MS2 gives cubic Li3Sb a m_e* of 0.36 m0.
PBEsol predicts that half-Heusler PdScSb (space group #216) has an E_form of -1.07 eV atom⁻¹.